First-principles data

ZnSe [F-43m], in tension along [110], other stresses relaxed | r²SCAN | volume change (at 30% tensile strain): 3.4 % | volume change (at 32.5% tensile strain): 2.8 % | volume change (at 35% tensile strain): 2.0 %
Al1 C1 Ti2 [P63/mmc], MAX-phase structure under uniaxial tensile stress along [10-10], lateral and shear stresses relaxed to zero | r²SCAN (remark: past the first instability in r2SCAN) | volume change (at 15% tensile strain): 9.8 % | volume change (at 17.5% tensile strain): 11.2 % | volume change (at 20% tensile strain): 12.5 % | volume change (at 22.5% tensile strain): 13.8 % | volume change (at 25% tensile strain): 14.6 %
PtAl2 (platinum dialuminide) [Fm-3m], CaF2-type, tensile loading along [111] at a fixed hydrostatic tensile stress of 2 GPa, remaining stresses relaxed, σ and ε referenced to the hydrostatic state | r²SCAN | volume change (at 15% tensile strain): 3.7 %
AlN (aluminum nitride) [F-43m], tensile axis ∥ [110], all other σij = 0 | r²SCAN | volume change (at 1% tensile strain): 0.6 % | volume change (at 2.5% tensile strain): 1.3 % | volume change (at 5% tensile strain): 2.3 % | volume change (at 7.5% tensile strain): 3.2 % | volume change (at 10% tensile strain): 3.7 % | volume change (at 12.5% tensile strain): 3.9 %
IrSi (iridium monosilicide) [Pnma], MnP-type phase, lattice parameters b < a < c, shear deformation in the (001)[010] system with relaxation of the other stresses | r²SCAN | volume change (at 14% shear strain): -0.1 % | volume change (at 17.5% shear strain): -0.4 %
GaP (gallium(III) phosphide) [F-43m], pure shear stress on the (111) plane in the [11-2] direction | r²SCAN | volume change (at 21% shear strain): -0.9 % | volume change (at 24.5% shear strain): -1.3 % | volume change (at 28% shear strain): -1.8 % | volume change (at 31.5% shear strain): -2.4 % | volume change (at 35% shear strain): -3.2 % | volume change (at 38.5% shear strain): -3.9 %
CoAl [Pm-3m], in compression along [110], other stresses relaxed | r²SCAN (remark: run without spin, though a magnetic state lies lower at the highest stress) | volume change (at 0.8% compressive strain): -0.5 % | volume change (at 2% compressive strain): -1.1 % | volume change (at 4% compressive strain): -2.0 % | volume change (at 6% compressive strain): -2.7 % | volume change (at 8% compressive strain): -3.2 % | volume change (at 10% compressive strain): -3.5 %
Ga2O3 (gallia) [C2/m], prototype: β-Ga2O3, cell: b < c < a, beta = 104°, uniaxial strain ⊥ (010), lateral cell vectors fixed | r²SCAN | volume change (at 1.2% tensile strain): 1.2 % | volume change (at 3% tensile strain): 3.0 % | volume change (at 6% tensile strain): 6.0 %